First-principles data

We ran ωB97M-V without VV10//ωB97X-D3(BJ) on gaseous AlMe3(NMe3) (name: trimethyl(trimethylamine)aluminium) (remark: not checked against measurements) and found that its mean static electronic polarisability is 16.8 Å^3. When gaseous Fe(iPr-amd) (name: (N,N'-diisopropylacetamidinato)iron) is calculated with ωB97M-V without VV10//ωB97X-D3(BJ) (remark: not checked against measurements; a ground state's spin is unsure), the mean static electronic polarisability is 24.3 Å^3. We ran ωB97M-V without VV10//ωB97X-D3(BJ) on gaseous Ir(CO)(NO) (name: carbonyl(nitrosyl)iridium) (remark: not checked against measurements) and found that its mean static electronic polarisability is 10.8 Å^3. When gaseous CrH (name: chromium monohydride) is calculated with ωB97M-V without VV10//ωB97X-D3(BJ) (remark: not checked against measurements), the mean static electronic polarisability is 8.81 Å^3. When gaseous RhBr(CO)3 (name: bromotricarbonylrhodium) is calculated with ωB97M-V without VV10//ωB97X-D3(BJ) (remark: not checked against measurements), the mean static electronic polarisability is 15.1 Å^3. We ran ωB97M-V without VV10//ωB97X-D3(BJ) on gaseous BiMe2 (name: dimethylbismuth) (remark: not checked against measurements) and found that its mean static electronic polarisability is 11.6 Å^3. We ran ωB97M-V without VV10//ωB97X-D3(BJ) on gaseous SeMe(NCO) (name: (isocyanato)(methyl)selenium) (remark: not checked against measurements) and found that its mean static electronic polarisability is 9.54 Å^3. When gaseous Rh(dmae)2 (name: bis(2-dimethylaminoethoxo)rhodium) is calculated with ωB97M-V without VV10//ωB97X-D3(BJ) (remark: not checked against measurements), the mean static electronic polarisability is 23.5 Å^3. We ran ωB97M-V without VV10//ωB97X-D3(BJ) on gaseous Hf(NH2) (name: amidohafnium) (remark: not checked against measurements) and found that its mean static electronic polarisability is 15.1 Å^3. We ran ωB97M-V without VV10//ωB97X-D3(BJ) on gaseous BCl(NMe2)2 (name: chlorobis(dimethylamino)borane) (remark: not checked against measurements) and found that its mean static electronic polarisability is 14.6 Å^3. We ran ωB97M-V without VV10//ωB97X-D3(BJ) on gaseous TaF4(OtBu) (name: (tert-butoxo)tetrafluorotantalum) (remark: not checked against measurements) and found that its mean static electronic polarisability is 13.9 Å^3. When gaseous ZrCl4(AsH3) (name: (arsine)tetrachlorozirconium) is calculated with ωB97M-V without VV10//ωB97X-D3(BJ) (remark: not checked against measurements), the mean static electronic polarisability is 19.6 Å^3. We ran ωB97M-V without VV10//ωB97X-D3(BJ) on gaseous SbS2 (name: antimony disulfide) (remark: not checked against measurements) and found that its mean static electronic polarisability is 14.4 Å^3. When gaseous AlH2Ph (name: dihydrido(phenyl)aluminium) is calculated with ωB97M-V without VV10//ωB97X-D3(BJ) (remark: not checked against measurements), the mean static electronic polarisability is 14.8 Å^3. We ran ωB97M-V without VV10//ωB97X-D3(BJ) on gaseous SrO (name: strontium monoxide) (remark: not checked against measurements) and found that its mean static electronic polarisability is 7.07 Å^3. We ran ωB97M-V without VV10//ωB97X-D3(BJ) on gaseous PHBr (name: bromohydridophosphorus) (remark: not checked against measurements) and found that its mean static electronic polarisability is 7.43 Å^3. When gaseous OSiMe3 (name: trimethylsiloxyl radical) is calculated with ωB97M-V without VV10//ωB97X-D3(BJ) (remark: not checked against measurements), the mean static electronic polarisability is 10.4 Å^3. When gaseous ZnMe2(SMe2) (name: (dimethyl sulfide)dimethylzinc) is calculated with ωB97M-V without VV10//ωB97X-D3(BJ) (remark: not checked against measurements), the mean static electronic polarisability is 15.2 Å^3. When gaseous AlH2 (name: aluminium dihydride) is calculated with ωB97M-V without VV10//ωB97X-D3(BJ) (remark: not checked against measurements), the mean static electronic polarisability is 6.38 Å^3. When gaseous ZrCl3(O2CH) (name: trichloro(formato)zirconium) is calculated with ωB97M-V without VV10//ωB97X-D3(BJ) (remark: not checked against measurements), the mean static electronic polarisability is 14.5 Å^3. When gaseous RhCl(CO)2 (name: dicarbonylchlororhodium) is calculated with ωB97M-V without VV10//ωB97X-D3(BJ) (remark: not checked against measurements), the mean static electronic polarisability is 11.7 Å^3. We ran ωB97M-V without VV10//ωB97X-D3(BJ) on gaseous InS (name: indium monosulfide) (remark: not checked against measurements) and found that its mean static electronic polarisability is 10.6 Å^3. We ran ωB97M-V without VV10//ωB97X-D3(BJ) on gaseous Ru(tBu-dad) (name: (1,4-di-tert-butyl-1,4-diazabutadiene)ruthenium) (remark: not checked against measurements; a ground state's spin is unsure) and found that its mean static electronic polarisability is 27.8 Å^3. When gaseous InMe2(StBu) (name: (tert-butanethiolato)dimethylindium) is calculated with ωB97M-V without VV10//ωB97X-D3(BJ) (remark: not checked against measurements), the mean static electronic polarisability is 20.5 Å^3. We ran ωB97M-V without VV10//ωB97X-D3(BJ) on gaseous HfI(NMe2)3 (name: tris(dimethylamido)iodohafnium) (remark: not checked against measurements) and found that its mean static electronic polarisability is 27.2 Å^3. We ran ωB97M-V without VV10//ωB97X-D3(BJ) on gaseous CH2OH (name: hydroxymethyl radical) (remark: not checked against measurements) and found that its mean static electronic polarisability is 3.19 Å^3. We ran ωB97M-V without VV10//ωB97X-D3(BJ) on gaseous VBr4 (name: vanadium tetrabromide) (remark: not checked against measurements) and found that its mean static electronic polarisability is 19.2 Å^3. We ran ωB97M-V without VV10//ωB97X-D3(BJ) on gaseous Nb(NtBu)H3 (name: (tert-butylimido)trihydridoniobium) (remark: not checked against measurements) and found that its mean static electronic polarisability is 16.1 Å^3. When gaseous BiCl3 (name: bismuth trichloride) is calculated with ωB97M-V without VV10//ωB97X-D3(BJ) (remark: not checked against measurements), the mean static electronic polarisability is 13.0 Å^3. We ran ωB97M-V without VV10//ωB97X-D3(BJ) on gaseous BF(NH2)2 (name: diaminofluoroborane) (remark: not checked against measurements) and found that its mean static electronic polarisability is 5.02 Å^3. When gaseous TeMe(NCO) (name: (isocyanato)(methyl)tellurium) is calculated with ωB97M-V without VV10//ωB97X-D3(BJ) (remark: not checked against measurements), the mean static electronic polarisability is 11.3 Å^3. When gaseous WO2(NMe2) (name: (dimethylamido)dioxotungsten) is calculated with ωB97M-V without VV10//ωB97X-D3(BJ) (remark: not checked against measurements), the mean static electronic polarisability is 12.0 Å^3.